GLLB-SC predicts that the (10-10) surface of 4H-SiC (space group P63mc) (8.0 Å film, hydrogen-capped) has a calculated band gap of 4.41 eV. When bulk SiC (4H, P63mc) is measured, the band gap is 3.26 eV (indirect).

optB86b-vdW predicts that the (0 0 1) facet of Cu₂Au (space group I4₁/amd) (17.2 Å film) has a calculated band gap of 0.00 eV.